Simulation summary

According to r2SCAN, substitutional lutetium on the manganese site (Lu_{Mn}) in Heusler Co2MnGa (space group Fm-3m, no. 225) (sublattice concentration 1/8) has an a-axis length of 5.730 Å, an average distance from the dopant site to its 8 nearest neighbors of 2.575 Å and a volumetric strain based on volume per atom of 2.819 %.
According to r2SCAN, chalcopyrite ZnSnAs2 has an a-axis length of 5.872 Å and a c-axis lattice parameter of 11.74 Å. As measured, it has a = 5.851, c = 11.704 Å (chalcopyrite, 298 K).
According to PBEsol, a (100)-oriented film of BaAgCuSb2 (approximately 7 Å thick, indexed in the unit cell of the ordered structure) has an a-axis length of 4.711 Å, a b-axis length of 10.89 Å, a nearest-neighbor distance averaged over all atoms of 2.815 Å and a vertical height h between the lowest and highest atoms of 5.080 Å.
At the r2SCAN+D3(BJ) level, As substituting for Te (site 1 of 2) in Pt4S3Se3Te2 (space group P1) (1 in 4) shows an a-axis length of 3.723 Å, a b-axis length of 6.467 Å, a c-axis lattice parameter of 10.74 Å, an average distance from the dopant site to its 3 nearest neighbors of 2.507 Å and a volumetric strain based on volume per atom of -3.574 %.